First-principles data

Compound & Functional & Minimum atom–atom distance between film and substrate [Å] & Interfacial dipole [eV] \\
\hline
Fm-3m CoSi2(110) on P21/c ZnAs2(100) & r2SCAN+rVV10 & 2.28 & 0.74 \\